Computed values

formula & space group & system & functional & remark & result \\
\hline
Li2BF5 & I41/amd & neutral boron vacancy, 32-atom simulation cell, with respect to the elemental phases & SevenNet-l3i5 (machine-learned potential) & doubtful: the cell, or its vacuum, may be too small for this result & formation energy E_f 13.46 eV \\
Nb3SnS6 & P6322 & substitutional antimony on the niobium site (site 2 of 2), substitution level 1/12 & r2SCAN meta-GGA & - & N(E) within ~0.4 eV of EF 0.315 states/eV per atom \\